Computed values

Calculations on oxygen interstitial (O_i) in amorphous In-Ga oxide with In:Ga = 1:5 (at a site where it rests at charge 0 as a peroxide ion, with O bonded to Ga at 1.87 Å, Ga at 2.12 Å, and O bonded to Ga at 1.89 Å, Fermi level at the conduction band minimum, against ½O2) with DD-PBE0 (remark: a learned potential made the glass; not checked against measurements, and a related check on crystals missed; one site in one model; includes a lasting rearrangement of the glass) yield a formation energy (charge -2) of -2.93 eV.

With G0W0@ωB97X-D3(BJ)//ωB97X-D3(BJ), we obtain for gaseous Co(NH2)(cod) (name: amido(1,5-cyclooctadiene)cobalt) (remark: not checked against measurements) a binding energy of occupied level 7 (counted from the highest, with levels of like energy grouped) of 8.6 eV, a binding energy of occupied level 8 (counted from the highest, with levels of like energy grouped) of 8.9 eV, a binding energy of occupied level 9 (counted from the highest, with levels of like energy grouped) of 8.9 eV, a binding energy of occupied level 10 (counted from the highest, with levels of like energy grouped) of 9.7 eV, a binding energy of occupied level 11 (counted from the highest, with levels of like energy grouped) of 9.8 eV and a binding energy of occupied level 12 (counted from the highest, with levels of like energy grouped) of 10.0 eV.

Calculations on gaseous SiF3(hmds) (name: (bis(trimethylsilyl)amino)trifluorosilane) with binary-encounter-Bethe (BEB) theory on G0W0 levels//ωB97X-D3(BJ) (remark: this method missed its lab check) yield a peak total electron-impact ionization cross section of 32.1 Å².

With r²SCAN, we obtain for a free-standing (100) nanofilm (thickness 0.73 nm) of AlPt (P2_13) (6 layers, Al/Pt on both surfaces, cut plane 0.92 Å above the next Al/Pt layer, 4.2 N per nm² as an ordered adlayer on the top surface, 300 K, current ∥ less conductive in-plane <100>, atom-resolved via projection onto atomic spheres) (remark: the adsorbed layer is unstable against desorbing as molecules) a share of the ballistic conductance (layer 6 from the top, Al/Pt) of 18.4 %.

With rev-vdW-DF2, we obtain for the band of the twist of SiH2 bonded to Ge and Si (one mode per cell) at the reacting site before the step SiH2* → SiH* + H* (bridging neighbouring atoms of two dimers in one row (Si and Ge)) on otherwise clean Si(001)-2×1 (2.4 nm² cell) (remark: not checked against measurements) an infrared intensity (per cell, field normal to the surface) of 0.1 km/mol.

Calculations on vacancy-mediated migration of Sn in Pd2Si (P-62m) (Pd-substitutional, in a pair with V_Pd, rich limits at Δμi = 0 or zero vacancy formation energy, whichever is reached first, without other compounds) with optB86b-vdW on r2SCAN geometries (remark: the same calculation in r2SCAN missed its lab check; an upper bound; diffusion in real samples may be far faster) yield an activation energy of diffusion with equilibrium vacancies (Pd-rich) of 2.63 eV and an activation energy of diffusion with equilibrium vacancies (Si-rich) of 1.62 eV.

With r2SCAN+rVV10, we obtain for a gain peak (mostly the antisymmetric deformation of CH3 bonded to Si) in the infrared difference spectrum (after less before, reacting groups only, field normal to the surface, 20 cm-1 line width) of the step SiMe3(NMe2) → SiMe3* + NMe2* on half a monolayer of O in threefold-hollow sites on W(110), 2×1 (lateral cell size 1.1 nm²) (remark: such values missed their lab check in r2SCAN+rVV10; the product may have lower forms) a harmonic wavenumber of 1448 cm-1.

With HSE06 ΔSCF on r2SCAN+rVV10 geometries, we obtain for a Si atom (in ClH2Si; bonded to 2 H and Cl, and to As of the surface) of reacted SiH2Cl2 (split into ClH2Si (on As) and Cl (on Ga)) on clean In0.5Ga0.5As(110) slab (surface coverage 0.69 nm⁻²) (remark: its lab check passed, but had no case like this; the alloy is an ordered stand-in; other products may be lower) a core-level Si 2p3/2 binding energy (from the vacuum level of the adsorbate-free surface, calibrated to one measured line) of 106.35 eV.

Calculations on the protonolysis reaction SiHCl3(g) + CH3SH(g) → SiCl3SCH3(g) + H2(g) with ωB97X-D3(BJ) yield a Si-H distance (reacting bond in the first reactant) of 1.47 Å, a Si-H Mayer bond order (reacting bond in the first reactant) of 0.94, a Hirshfeld charge on the Si in the first reactant of 0.35 e, a H-S distance (reacting bond in the second reactant) of 1.34 Å and a H-S Mayer bond order (reacting bond in the second reactant) of 0.98.

With G₀W₀@r2SCAN + r2SCAN relaxation energies, we obtain for C on Ga's site in Ga7AlAs8 (F-43m) (an ordered alloy, on the 4a site with 4 As neighbours at a mean 2.46 Å) (remark: spin-orbit coupling matters here, and is left out; not converged with the cell's size; not checked against measurements) a transition level above valence band (+1/0) of 1.18 eV and a transition level above valence band (0/-1) of 1.34 eV.

Calculations on the reaction O-Ta(NMe2)4* + N2H4 → O-Ta(NMe2)3(NHNH2)* + HNMe2 (co-reactant's ligand exchange; following O-H* + Ta(NMe2)5 → O-Ta(NMe2)4* + HNMe2; the grafted Ta is bonded to one O of the surface) on OH-terminated α-cristobalite SiO2(101) with 4.9 OH nm⁻² as single silanols (periodic cell with a 1.63 nm² cross section) with RPBE//r2SCAN+rVV10 (remark: r2SCAN+rVV10 missed its lab check on barriers; a barrierless path may exist; a higher saddle may lie on the way; the saddle covers only a later part of the step; the saddle covers only part of the step) yield a reverse barrier (from the adsorbed products) of 0.07 eV.

Calculations on a Zn atom (bonded to 4 O; 3.33 Å from the defect) at interstitial H (charge +1; as a hydroxyl; nearest metals Ga at 2.4 Å, Zn at 2.6 Å, In at 3.0 Å, Ga at 3.1 Å and Zn at 3.3 Å) in amorphous multicomponent oxide with In, Ga and Zn cations in a mole ratio of 1:3:2 with HSE06 on r2SCAN geometries (remark: such values missed their lab check; a learned potential made the glass) yield a quadrupole coupling C_Q of ⁶⁷Zn of 32.6 MHz.